We ran rVV10 on Pt₂ZnGe₂ (P3̄m1) (under 2 GPa) and found that its density of states within about 0.2 eV of the Fermi level is 0.426 states/eV per atom. We ran r²SCAN+SOC on SnTe2 (Pa-3) (-1.5% biaxial strain in the (111) plane) (remark: doubtful) and found that its density of states within about 0.4 eV of the Fermi level is 0.468 states/eV per atom. When ZnHF (Pmn21) (on the lattice of MgHF) is calculated with LAK, the onset of strong absorption (10 per μm) is 3.908 eV, the reflectance at 589 nm is 11.05 %, the refractive index at 589 nm is 1.996, the extinction coefficient at 589 nm is 0.000, the refractive index at 193 nm is 1.724 and the extinction coefficient at 193 nm is 0.696. We ran r²SCAN on calcium tungstate (I4₁/a) and found that its calculated smallest direct gap is 4.489 eV. We ran r²SCAN-L on FePt3Ni2 (P-1) (C2/m order) and found that its density of states within about 0.4 eV of the Fermi level is 0.981 states/eV per atom, its spin polarisation near the Fermi level is -50.90 % and its largest spin moment on one atom is 3.080 μB. When Mo₄Rh₈Co₃Ni (Cm) is calculated with BEEF-vdW, the density of states within about 0.4 eV of the Fermi level is 0.866 states/eV per atom, the spin polarisation near the Fermi level is -5.74 % and the largest spin moment on one atom is 1.077 μB. When KTl₃I₄ (Cmmm) is calculated with PBEsol, the elastic Debye temperature is 103.7 K. We ran MACE-MPA-0 (machine-learned potential) on Sr₆AgIn (I4/mmm) (uniaxially strained by -0.75% along [110]) and found that its energy relative to the unstrained cell is 0.207 meV/atom and its uniaxial stress, positive in tension is -0.206 GPa. We ran EV93 on Sr₄WSnO₈ (P4/mmm) (uniaxially strained by +3% along [100]) and found that its density of states within about 0.4 eV of the Fermi level is 0.217 states/eV per atom. When BeAg2PbS4 (I-42m) is calculated with PBEsol, the volume is 21.2 Å³ per atom. When MnFe₃Co₂ (Pm) is calculated with r²SCAN, the density of states within about 0.2 eV of the Fermi level is 0.521 states/eV per atom, the spin polarisation near the Fermi level is -47.71 % and the largest spin moment on one atom is 3.450 μB. When Ag₆Sn (R3̄m) is calculated with r²SCAN, the density of states within about 0.2 eV of the Fermi level is 0.257 states/eV per atom. We ran HSE12 on BaMn₂Al₂ (I4/mmm) and found that its volume is 25.6 Å³ per atom. We ran SevenNet-0 (machine-learned potential) on LaCdIn₅ (P4/mmm) and found that its shear modulus (Hill average) is 9.08 GPa, its Young's modulus (Hill average) is 25.21 GPa, its elastic constant C11 is 47.84 GPa, its elastic constant C12 is 27.94 GPa, its elastic constant C13 is 35.30 GPa and its elastic constant C33 is 45.91 GPa. We ran PBEsol+SOC on CrRh₂Pb (I4/mmm) (biaxially strained by -1% in the (001) plane) and found that its magnetic moment is 0.00 μB per atom. When Mg₆MnAs₂ (P3) is calculated with PBEsol, the density of states within about 0.4 eV of the Fermi level is 0.551 states/eV per atom, the spin polarisation near the Fermi level is -32.40 %, the largest spin moment on one atom is 3.471 μB and the energy relative to the P-62m order with 50% unlike pairs is 29.40 meV/atom. We ran DD-RSH-CAM on Be₂F₃I (Cm) (uniaxially strained by +1.5% along [010]) and found that its calculated smallest direct gap is 8.481 eV. When C2N2Te3 (Pnma) is calculated with PBEsol (remark: doubtful: it includes the strain energy of another functional's geometry), the formation energy is 0.61 eV per atom. We ran MACE-MPA-0 (machine-learned potential) on SnGe₅Se₅Te (P2/m) and found that its shear modulus (Hill average) is 29.01 GPa, its Young's modulus (Hill average) is 74.52 GPa, its Poisson's ratio (Hill average) is 0.284, its longitudinal speed of sound in a polycrystal is 4.092 km/s, its transverse speed of sound in a polycrystal is 2.246 km/s and its elastic Debye temperature is 257.8 K. We ran rev-vdW-DF2 on COSe (R3m) (under 2 GPa) and found that its electron effective mass is 1.63 electron masses. We ran PBEsol on RbIBr₆ (P1̄) and found that its formation energy is -0.72 eV per atom. When GeSiO₄ (Cmmm) is calculated with SCAN, the formation energy is -2.38 eV per atom. When Cr₄Mn₂CAs (P3̄m1) is calculated with LDA, the density of states within about 0.2 eV of the Fermi level is 1.058 states/eV per atom. When Ta₄CoCu₃Al₄ (Amm2) is calculated with PBEsol, the density of states within about 0.4 eV of the Fermi level is 0.736 states/eV per atom.